Y2PdGe(110) in Amm2 (11.5 Å slab) was studied in r2SCAN meta-GGA, where its average DOS within approximately ±0.2 eV of the Fermi level equals 0.514 states/eV per atom.
Within r2SCAN meta-GGA, Ti substituting for La in La2Zr2O7 in Fd-3m (1 in 8) is found to have a total spin magnetic moment of the cell of 1 Bohr magnetons and a maximum site-projected spin moment of 0.673 Bohr magnetons.
Within r2SCAN meta-GGA, rutile iridium dioxide is found to have an average DOS within approximately ±0.2 eV of the Fermi level of 0.478 states/eV per atom.
Ca3AgGa3Sn2(10-10) in P-62m (12.5 Å slab) was studied in DFT (PBEsol), where its work function φ equals 3.2 eV.